Calculated properties

gas-phase dissociation TiF4(OMe2)⁻ → TiF4⁻ + Me2O by ωB97M-V//ωB97X-D3(BJ) (remark: not checked against measurements) -> ΔE_diss(0 K) 0.25 eV
the gas-phase dissociation BCl2(NCO)⁻ → BCl2 + NCO⁻ by ωB97M-V//ωB97X-D3(BJ) (remark: not checked against measurements) -> ΔE_diss(0 K) 2.70 eV